DFT (r2SCAN) gives Si: silicon with 1 B added and 4 Si removed, in charge state −2, structure 2e0083 an energy from the start of -1.84 eV.